DFT results

Calculations on sulfur incorporated on the arsenic sublattice (3-fold site) in a sheet of As2Te3 (12.5% S-doped) with PBE yield a thickness excluding van der Waals radii of 6.334 Å, an average distance from the impurity site to the 3 nearest atoms of 2.694 Å and a ΔA_atom/A_atom of 0.378 %.